Calculated properties

crystal & space group & method & remark & enthalpy of mixing ΔH$_{mix}$ from the P$\bar{4}$m2 end members Hf$_2$Cu$_2$GeSiSb$_2$ and Hf$_2$Cu$_2$GeSiBi$_2$ [meV atom⁻¹] \\
\hline
Hf4Cu4Ge2Si2Bi3Sb & Fmm2 & DFT (LDA) & doubtful: it includes the strain energy of another functional's geometry & 1.931 \\